Simulation summary

Mg4As2O [I4/mmm]; HSE06 hybrid DFT; density: 3.792 g/cm3; average nearest-neighbour interatomic distance: 2.292 Å; cell parameter a: 4.092 Å; unit-cell edge length c: 13.76 Å; avg. NN distance at the As site (9 neighbors): 2.840 Å
BaCa8AsP5 [P1]; DFT (PBEsol); density: 2.777 g/cm3; average nearest-neighbour interatomic distance: 2.856 Å; cell parameter a: 8.114 Å; length of lattice vector b: 8.118 Å; unit-cell edge length c: 8.585 Å; mean interatomic distance between arsenic and its 7 nearest neighbouring atoms: 3.041 Å
Ba2Ag2SO3 [Fmmm]; r2SCAN meta-GGA; density: 6.123 g/cm3; average nearest-neighbour interatomic distance: 2.376 Å; cell parameter a: 7.743 Å; length of lattice vector b: 8.874 Å; unit-cell edge length c: 9.007 Å; mean interatomic distance between oxygen and its 2 nearest neighbouring atoms: 2.199 Å
Zr2Si3C5 [Imm2]; DFT (PBEsol); density: 4.766 g/cm3; average nearest-neighbour interatomic distance: 1.944 Å; cell parameter a: 3.270 Å; length of lattice vector b: 19.21 Å; unit-cell edge length c: 3.625 Å; avg. NN distance at the Zr site (4 neighbors): 2.294 Å
NaAg3TiS4 [P-43m]; r2SCAN meta-GGA; density: 3.970 g/cm3; average nearest-neighbour interatomic distance: 2.453 Å; cell parameter a: 6.024 Å; avg. NN distance at the Ti site (4 neighbors): 2.319 Å
NbNiAl2 [Pmmn]; r2SCAN meta-GGA; density: 5.870 g/cm3; average nearest-neighbour interatomic distance: 2.520 Å; cell parameter a: 3.971 Å; length of lattice vector b: 5.321 Å; unit-cell edge length c: 5.504 Å; avg. NN distance at the Al site (12 neighbors): 2.767 Å
ZrSnO4 [P-421m], 2 + 2 superlattice; r2SCAN meta-GGA; density: 6.061 g/cm3; average nearest-neighbour interatomic distance: 2.072 Å; cell parameter a: 4.813 Å; unit-cell edge length c: 6.479 Å; mean interatomic distance between tin and its 6 nearest neighbouring atoms: 2.072 Å; mean interatomic distance between zirconium and its 6 nearest neighbouring atoms: 2.104 Å
CoAl2 [I4/mmm]; r2SCAN meta-GGA; density: 5.000 g/cm3; average nearest-neighbour interatomic distance: 2.476 Å; cell parameter a: 3.002 Å; unit-cell edge length c: 8.322 Å; avg. NN distance at the Co site (14 neighbors): 2.685 Å
Ga3AlN4 [P-43m], +1.6% uniaxial strain along [001]; r2SCAN meta-GGA; density: 5.401 g/cm3; average nearest-neighbour interatomic distance: 1.917 Å; minimum first-shell distance around N: 1.895 Å; longest N–neighbour distance in the first coordination sphere: 1.955 Å; mean transverse normal strain: -0.557 %
V3Ta5 [P4/mmm]; r2SCAN meta-GGA; density: 13.47 g/cm3; average nearest-neighbour interatomic distance: 2.728 Å; cell parameter a: 3.184 Å; unit-cell edge length c: 12.87 Å; avg. NN distance at the Ta site (8 neighbors): 2.788 Å
Ba3Sc4O9 [R-3m]; r2SCAN meta-GGA; density: 5.303 g/cm3; average nearest-neighbour interatomic distance: 2.193 Å; cell parameter a: 5.789 Å; unit-cell edge length c: 23.82 Å; avg. NN distance at the Sc site (6 neighbors): 2.130 Å
ordered Si0.375Ge0.625 [Amm2]; r2SCAN meta-GGA; density: 4.280 g/cm3; average nearest-neighbour interatomic distance: 2.398 Å; cell parameter a: 3.946 Å; length of lattice vector b: 7.887 Å; unit-cell edge length c: 11.15 Å; avg. NN distance at the Si site (4 neighbors): 2.396 Å
LaVO4 (lanthanum orthovanadate) [I4_1/a], initial symmetry I41/a; r2SCAN meta-GGA; density: 5.221 g/cm3; average nearest-neighbour interatomic distance: 1.855 Å; cell parameter a: 5.202 Å; unit-cell edge length c: 11.93 Å; shortest interatomic distance involving V: 1.723 Å
MgS2 [Pa-3], -1% biaxial strain in the (001) plane; r2SCAN meta-GGA; density: 2.630 g/cm3; average nearest-neighbour interatomic distance: 2.243 Å; minimum first-shell distance around Mg: 2.566 Å; longest Mg–neighbour distance in the first coordination sphere: 2.598 Å; out-of-plane strain normal to (001): 0.617 %
Mg3Te2S [Cm]; rVV10; density: 3.303 g/cm3; average nearest-neighbour interatomic distance: 2.618 Å; cell parameter a: 7.785 Å; length of lattice vector b: 13.49 Å; unit-cell edge length c: 7.363 Å; interaxial angle β in the conventional cell: 110.5 °
SrZrO3 (strontium zirconium oxide) [R-3c]; HSE06 hybrid DFT; density: 5.440 g/cm3; average nearest-neighbour interatomic distance: 2.176 Å; cell parameter a: 5.820 Å; unit-cell edge length c: 14.16 Å; avg. NN distance at the Zr site (6 neighbors): 2.090 Å; vs experiment: SrZrO3 (Pnma): density 5.45 g/cm³
AgAl4 [R-3m]; r2SCAN meta-GGA; density: 4.428 g/cm3; average nearest-neighbour interatomic distance: 2.815 Å; cell parameter a: 2.863 Å; unit-cell edge length c: 34.21 Å; avg. NN distance at the Ag site (6 neighbors): 2.813 Å
Cs2FeGeTe4 [I-42m]; r2SCAN meta-GGA; density: 4.925 g/cm3; average nearest-neighbour interatomic distance: 2.896 Å; cell parameter a: 9.140 Å; unit-cell edge length c: 7.302 Å; mean interatomic distance between cesium and its 10 nearest neighbouring atoms: 3.878 Å
NiSi (nickel monosilicide) [Fm-3m]; r2SCAN meta-GGA; density: 5.533 g/cm3; average nearest-neighbour interatomic distance: 2.353 Å; cell parameter a: 4.705 Å; shortest interatomic distance involving Ni: 2.353 Å; vs experiment: NiSi (Pnma): density 5.99 g/cm³
KAg2 [Imma]; r2SCAN meta-GGA; density: 5.321 g/cm3; average nearest-neighbour interatomic distance: 3.013 Å; cell parameter a: 4.887 Å; length of lattice vector b: 8.158 Å; unit-cell edge length c: 7.979 Å; avg. NN distance at the Ag site (4 neighbors): 2.837 Å
ordered LaZnAl2Si0.5Ge0.5 [Amm2]; r2SCAN meta-GGA; density: 5.216 g/cm3; average nearest-neighbour interatomic distance: 2.648 Å; cell parameter a: 6.014 Å; length of lattice vector b: 6.015 Å; unit-cell edge length c: 10.86 Å; mean interatomic distance between silicon and its 5 nearest neighbouring atoms: 2.577 Å
SnPbSi2Te6 [P312]; r2SCAN+rVV10; density: 5.826 g/cm3; average nearest-neighbour interatomic distance: 2.598 Å; cell parameter a: 7.179 Å; unit-cell edge length c: 7.329 Å; mean interatomic distance between tin and its 6 nearest neighbouring atoms: 3.018 Å; mean interatomic distance between lead and its 6 nearest neighbouring atoms: 3.207 Å
Ru2Ti2CN [Pm]; r2SCAN meta-GGA; density: 7.656 g/cm3; average nearest-neighbour interatomic distance: 2.043 Å; cell parameter a: 4.716 Å; length of lattice vector b: 3.013 Å; unit-cell edge length c: 4.944 Å; interaxial angle β in the conventional cell: 90.25 °
NbWNiAl3 [R3m]; r2SCAN meta-GGA; density: 8.132 g/cm3; average nearest-neighbour interatomic distance: 2.533 Å; mean interatomic distance between tungsten and its 16 nearest neighbouring atoms: 2.929 Å; mean interatomic distance between niobium and its 16 nearest neighbouring atoms: 2.929 Å
ZnSiPSb [Cc]; r2SCAN meta-GGA; density: 4.488 g/cm3; average nearest-neighbour interatomic distance: 2.373 Å; cell parameter a: 8.096 Å; length of lattice vector b: 8.101 Å; unit-cell edge length c: 6.800 Å; interaxial angle β in the conventional cell: 125.2 °
Tl2ZrCl4I2 [C2/m]; r2SCAN meta-GGA; density: 4.939 g/cm3; average nearest-neighbour interatomic distance: 2.755 Å; cell parameter a: 13.43 Å; length of lattice vector b: 7.218 Å; interaxial angle β in the conventional cell: 122.9 °; mean nearest-neighbour (NN) separation for iodine: 2.903 Å
Y2Ir6B [Fm-3m]; r2SCAN meta-GGA; density: 16.15 g/cm3; average nearest-neighbour interatomic distance: 2.295 Å; cell parameter a: 8.203 Å; average distance from the Ir site to its first coordination shell: 2.121 Å
Pd2AlSn3 [Pn-3m]; r2SCAN meta-GGA; density: 7.763 g/cm3; average nearest-neighbour interatomic distance: 2.746 Å; cell parameter a: 6.341 Å; mean interatomic distance between aluminum and its 4 nearest neighbouring atoms: 2.746 Å; mean interatomic distance between tin and its 4 nearest neighbouring atoms: 2.746 Å
BaVF6 [R-3m]; r2SCAN meta-GGA; density: 4.465 g/cm3; average nearest-neighbour interatomic distance: 1.961 Å; cell parameter a: 7.402 Å; unit-cell edge length c: 7.108 Å; avg. NN distance at the V site (6 neighbors): 1.844 Å
ScCo2Pb [Fm-3m]; DFT (PBEsol); density: 10.26 g/cm3; average nearest-neighbour interatomic distance: 2.690 Å; cell parameter a: 6.212 Å; avg. NN distance at the Pb site (8 neighbors): 2.690 Å
BeMg2CdTe4 [Cm]; r2SCAN meta-GGA; density: 4.542 g/cm3; average nearest-neighbour interatomic distance: 2.632 Å; cell parameter a: 14.77 Å; length of lattice vector b: 4.408 Å; unit-cell edge length c: 7.746 Å; interaxial angle β in the conventional cell: 99.37 °
CuSiSbS [R3m]; r2SCAN meta-GGA; density: 4.666 g/cm3; average nearest-neighbour interatomic distance: 2.293 Å; cell parameter a: 3.958 Å; unit-cell edge length c: 19.31 Å; avg. NN distance at the Sb site (4 neighbors): 2.582 Å